DFT results

We ran r²SCAN+rVV10 on the reaction Zn* + 2 HCl(g) + CH3CN(g) → Zn vacancy holding 2 H + ZnCl2(CH3CN)(g) at a top Zn atom (originally bonded to 3 O) on bare (10-10) face of hexagonal wurtzite ZnO (cell area 1.34 nm²) (remark: not checked against measurements) and found that its energy change of the overall reaction per etched atom is -1.80 eV.

When the etch reaction 1/2 Cu2O(s) + Hacnac(g) → Cu(acnac)(g) + 0.5 H2O(g) (acnac = 4-iminopent-2-en-2-olate) of bulk Cu2O crystal (Pn-3m) is calculated with r²SCAN+rVV10, the energy change of the overall reaction per etched atom is 1.88 eV.